First-principles data

cleavage of the Si–Si bond in the Si cluster model Si(OH)F2-SiH3 by aqueous OH⁻, 1 M etchant, 3 more waters treated explicitly, associative channel by ωB97M-V/SMD//B3LYP-D4 (remark: this method missed its lab check) -> free energy of the pre-reaction complex with respect to the isolated reactants at 25 °C -32.0 kJ mol⁻¹, Gibbs free energy of the first transition state (Si-O bond formation and 2 H transfers) relative to the separated reactants at 25 °C 18.6 kJ mol⁻¹, G(adduct intermediate) − G(separated reactants) at 25 °C -51.9 kJ mol⁻¹, Gibbs free energy of TS2 (Si–Si cleavage and H transfer) relative to the separated reactants at 25 °C -2.5 kJ mol⁻¹, G_rel of the product complex (25 °C, reference: infinitely separated reactants) -167.2 kJ mol⁻¹
the aqueous cleavage of the Si-N bond of SiH3-NHSiH3 (a cluster model of hydrogen-rich nitride or polysilazane) by HF2⁻, 3 further explicit waters, etchant at 1 mol/L, associative path by DLPNO-CCSD(T)/CBS//B3LYP-D4 plus ωB97M-V/SMD solvation (remark: this method missed its lab check) -> free energy of the pre-reaction complex with respect to the isolated reactants at 25 °C 29.2 kJ mol⁻¹, G(TS1) − G(separated reactants) for Si–F bond formation with H transfer at 25 °C 50.0 kJ mol⁻¹, G(adduct intermediate) − G(separated reactants) at 25 °C -8.4 kJ mol⁻¹, G_rel of the product complex (25 °C, reference: infinitely separated reactants) -23.6 kJ mol⁻¹
aqueous Ge(SiH3)3-SiH3 + OH⁻ reaction (Ge–Si cleavage, SiGe cluster model), adduct-free direct pathway, 1 M etchant, 3 added explicit waters by ωB97M-V/C-PCM//B3LYP-D4 (remark: this method missed its lab check) -> free energy of the pre-reaction complex with respect to the isolated reactants at 25 °C 40.0 kJ mol⁻¹, Gibbs free energy of the intermediate (bond cleaved, new group on the central atom) relative to the separated reactants at 25 °C 118.0 kJ mol⁻¹, ΔG(separated reactants → TS2) at 25 °C (H transfer) 130.2 kJ mol⁻¹, G_rel of the product complex (25 °C, reference: infinitely separated reactants) 45.9 kJ mol⁻¹
aqueous Si(GeH3)2(OH)-GeH3 + OH⁻ reaction (Si–Ge cleavage, SiGe cluster model), 1 M etchant, 3 more waters treated explicitly, associative channel by ωB97M-V/C-PCM//B3LYP-D4 (remark: this method missed its lab check) -> free energy of the pre-reaction complex with respect to the isolated reactants at 25 °C -17.1 kJ mol⁻¹, free energy of the Si–O bond-forming transition state TS1 relative to the isolated reactants at 25 °C 32.2 kJ mol⁻¹, ΔG of the first intermediate (adduct) vs. separated reactants at 25 °C -5.7 kJ mol⁻¹, ΔG_TS2 relative to the free reactants (Si-Ge breaking, T = 25 °C) -0.8 kJ mol⁻¹, Gibbs free energy of the second intermediate (bond cleaved, new group on the central atom) relative to the separated reactants at 25 °C -36.1 kJ mol⁻¹, free energy of the third activated complex (H transfer) relative to the sum of the individual reactant free energies at 25 °C -20.7 kJ mol⁻¹
silicon oxidation by aqueous Cl2 in the cluster approximation (Si-Si bond of Si(SiH3)F2-SiH3), 3 extra explicit H2O, [etchant] = 1 M, multistep oxidation pathway by LC-ωPBE-D3(BJ)/SMD//B3LYP-D4 (remark: this method missed its lab check) -> free energy of the pre-reaction complex with respect to the isolated reactants at 25 °C 27.5 kJ mol⁻¹, G(TS1) − G(separated reactants) for Si–O bond formation with H transfer at 25 °C 57.2 kJ mol⁻¹, G(adduct intermediate) − G(separated reactants) at 25 °C 32.4 kJ mol⁻¹, ΔG(TS2) vs. separated reactants (Si–Cl forming, Si–Si and Cl–Cl breaking, 25 °C) 64.8 kJ mol⁻¹, G_rel of the product complex (25 °C, reference: infinitely separated reactants) -400.1 kJ mol⁻¹
acidic Ge–O hydrolysis (cluster: Ge(OH)F2-OGe(OH)3, model for: GeO2, etchant: aq. H3O⁺), 1 M etchant, 3 more waters treated explicitly, associative channel by r2SCAN-D4/SMD//B3LYP-D4 (remark: this method missed its lab check; probably too high, as the hydronium must stay beside the bond) -> free energy of the pre-reaction complex with respect to the isolated reactants at 25 °C 22.2 kJ mol⁻¹, free energy of the Ge–O bond-forming transition state TS1 relative to the isolated reactants at 25 °C 36.8 kJ mol⁻¹, ΔG of the first intermediate (adduct) vs. separated reactants at 25 °C 13.1 kJ mol⁻¹, ΔG of TS2 vs. separated reactants (Ge–O formation, 25 °C) 46.6 kJ mol⁻¹, free energy of intermediate 2 (an adduct) with respect to the isolated reactants at 25 °C 4.5 kJ mol⁻¹, Gibbs free energy of the third intermediate (adduct) relative to the separated reactants at 25 °C 10.4 kJ mol⁻¹
aqueous cleavage of the Si-Si bond of SiH2(OH)-SiH2PH2 (a cluster model of phosphorus-doped silicon) by F⁻, 1 M etchant, 3 more waters treated explicitly, associative channel by DLPNO-CCSD(T)/CBS//B3LYP-D4 plus ωB97M-V/SMD solvation (remark: this method missed its lab check) -> free energy of the pre-reaction complex with respect to the isolated reactants at 25 °C 21.7 kJ mol⁻¹, free energy of the Si–F bond-forming transition state TS1 relative to the isolated reactants at 25 °C 52.8 kJ mol⁻¹, ΔG of the first intermediate (adduct) vs. separated reactants at 25 °C 37.2 kJ mol⁻¹, free energy of the second transition state (Si–Si bond breaking) with respect to the isolated reactants at 25 °C 57.4 kJ mol⁻¹, Gibbs free energy of the second intermediate (bond cleaved, new group on the central atom) relative to the separated reactants at 25 °C 44.7 kJ mol⁻¹, free energy of the third activated complex (H transfer) relative to the sum of the individual reactant free energies at 25 °C 46.7 kJ mol⁻¹
aqueous cleavage of the Si-C bond of Si(OH)3-CH2SiH3 (a cluster model of SiC or SiCO) by F⁻ with NH4⁺, associative reaction path, 1 M etchant as a preformed complex, 3 added explicit waters by r2SCAN-D4/SMD//B3LYP-D4 (remark: this method missed its lab check) -> free energy of the pre-reaction complex with respect to the isolated reactants at 25 °C 6.8 kJ mol⁻¹, free energy of the Si–F bond-forming transition state TS1 relative to the isolated reactants at 25 °C 49.9 kJ mol⁻¹, G(adduct intermediate) − G(separated reactants) at 25 °C 34.6 kJ mol⁻¹, ΔG of TS2 vs. separated reactants (Si–C cleavage + H transfer, 25 °C) 127.8 kJ mol⁻¹, G_rel of the product complex (25 °C, reference: infinitely separated reactants) -68.2 kJ mol⁻¹
the aqueous oxidation of the Ge-Si bond of Ge(SiH3)F2-SiH3 (a cluster model of SiGe) by HO2⁻, 3 further explicit waters, etchant at 1 mol/L, multistep oxidation by ωB97M-V/SMD//B3LYP-D4 (remark: this method missed its lab check) -> free energy of the pre-reaction complex with respect to the isolated reactants at 25 °C 8.6 kJ mol⁻¹, ΔG of the first intermediate (adduct) vs. separated reactants at 25 °C -31.7 kJ mol⁻¹, Gibbs energy of the second transition state relative to the separated reactants (Si-O forms, Ge-Si breaks and Ge-O breaks, 25 °C) 20.0 kJ/mol, ΔG of IM2 relative to isolated reactants at 25 °C (bond broken, vacated site empty) -51.6 kJ mol⁻¹, Gibbs energy of the third transition state relative to the separated reactants (Ge-O forms and O-O breaks, 25 °C) -7.5 kJ/mol, G_rel of the product complex (25 °C, reference: infinitely separated reactants) -507.0 kJ mol⁻¹
aqueous-phase H2O2 oxidation of the Ge-H bond in the GeH(GeH3)2-H cluster model of Ge, no further explicit waters, etchant at 1 mol/L, one-step oxidation by PBE0-D3(BJ)/SMD//B3LYP-D4 (remark: this method missed its lab check) -> free energy of the pre-reaction complex with respect to the isolated reactants at 25 °C 21.9 kJ mol⁻¹, G_rel of the product complex (25 °C, reference: infinitely separated reactants) -338.3 kJ mol⁻¹
breaking of the Si-O bond in Si(OCH3)2(CH2CH2CH3)-OCH3 with OH⁻ as the aqueous etching species, 1 M etchant, 3 more waters treated explicitly, associative channel by LC-ωPBE-D3(BJ)/SMD//B3LYP-D4 (remark: this method missed its lab check) -> free energy of the pre-reaction complex with respect to the isolated reactants at 25 °C 41.6 kJ mol⁻¹, free energy of the Si–O bond-forming transition state TS1 relative to the isolated reactants at 25 °C 88.2 kJ mol⁻¹, G(adduct intermediate) − G(separated reactants) at 25 °C 41.7 kJ mol⁻¹, ΔG(separated reactants → TS2) for Si–O bond cleavage with transfer of hydrogen at 25 °C 66.3 kJ mol⁻¹, G_rel of the product complex (25 °C, reference: infinitely separated reactants) 1.4 kJ mol⁻¹
the aqueous oxidation of the Si-Si bond of SiH(SiH3)(OH)-SiH3 (a cluster model of silicon) by peracetic acid, 3 further explicit waters, etchant at 1 mol/L, multistep oxidation by PBE0-D3(BJ)/SMD//B3LYP-D4 (remark: this method missed its lab check) -> free energy of the pre-reaction complex with respect to the isolated reactants at 25 °C 16.5 kJ mol⁻¹, G(adduct intermediate) − G(separated reactants) at 25 °C 69.7 kJ mol⁻¹, ΔG(TS2) vs. separated reactants (Si–O forming, Si–Si and O–O breaking, 25 °C) 75.3 kJ mol⁻¹, G_rel of the product complex (25 °C, reference: infinitely separated reactants) -491.6 kJ mol⁻¹
the aqueous cleavage of the Ge-Si bond of Ge(SiH3)(OH)2-SiH3 (a cluster model of SiGe) by F⁻, 6 further explicit waters, etchant at 1 mol/L, direct path with no adduct by LC-ωPBE-D3(BJ)/SMD//B3LYP-D4 (remark: this method missed its lab check) -> free energy of the pre-reaction complex with respect to the isolated reactants at 25 °C 5.3 kJ mol⁻¹, ΔG‡ of the first step (concerted Ge–F formation and Ge–Si cleavage) measured from the separated reactants at 25 °C 138.2 kJ mol⁻¹, Gibbs free energy of the intermediate (bond cleaved, new group on the central atom) relative to the separated reactants at 25 °C 123.5 kJ mol⁻¹, ΔG(separated reactants → TS2) at 25 °C (H transfer) 121.1 kJ mol⁻¹, G_rel of the product complex (25 °C, reference: infinitely separated reactants) 21.3 kJ mol⁻¹
the aqueous cleavage of the Ge-H bond of GeH2(SiH3)-H (a cluster model of SiGe) by F⁻, 3 further explicit waters, etchant at 1 mol/L, direct path with no adduct by LC-ωPBE-D3(BJ)/SMD//B3LYP-D4 (remark: this method missed its lab check) -> free energy of the pre-reaction complex with respect to the isolated reactants at 25 °C 34.3 kJ mol⁻¹, transition-state Gibbs energy with respect to the separated reactants at 25 °C (Ge-F bond forming, Ge-H bond breaking, hydrogen transfer) 186.6 kJ mol⁻¹, G_rel of the product complex (25 °C, reference: infinitely separated reactants) 58.1 kJ mol⁻¹
the aqueous cleavage of the Si-Si bond of SiH(OH)-SiH2 in the ring SiH(OH)(SiH2)3 (a cluster model of amorphous silicon) by HF, 3 further explicit waters, etchant at 1 mol/L, associative path by PBE0-D3(BJ)/SMD//B3LYP-D4 (remark: this method missed its lab check) -> free energy of the pre-reaction complex with respect to the isolated reactants at 25 °C 16.5 kJ mol⁻¹, G(TS1) − G(separated reactants) for Si–F bond formation with H transfer at 25 °C 54.9 kJ mol⁻¹, ΔG of the first intermediate (adduct) vs. separated reactants at 25 °C 38.0 kJ mol⁻¹, free energy of the second transition state (Si–Si bond breaking) with respect to the isolated reactants at 25 °C 51.7 kJ mol⁻¹, Gibbs free energy of the second intermediate (bond cleaved, new group on the central atom) relative to the separated reactants at 25 °C 17.6 kJ mol⁻¹, G_rel of the product complex (25 °C, reference: infinitely separated reactants) -116.1 kJ mol⁻¹
reaction in which the OH⁻ anion, accompanied by the N(CH3)4⁺ cation, splits the Si–C bond of Si(OSiH3)3–CH3 (a cluster model of a low-permittivity organosilicate) in water, associative reaction path, 1 M etchant as a preformed complex, 3 added explicit waters by ωB97M-V/SMD//B3LYP-D4 (remark: this method missed its lab check) -> free energy of the pre-reaction complex with respect to the isolated reactants at 25 °C 32.6 kJ mol⁻¹, free energy of the Si–O bond-forming transition state TS1 relative to the isolated reactants at 25 °C 52.9 kJ mol⁻¹, G(adduct intermediate) − G(separated reactants) at 25 °C 14.5 kJ mol⁻¹, ΔG of TS2 vs. separated reactants (Si–C cleavage + H transfer, 25 °C) 126.7 kJ mol⁻¹, G_rel of the product complex (25 °C, reference: infinitely separated reactants) -110.4 kJ mol⁻¹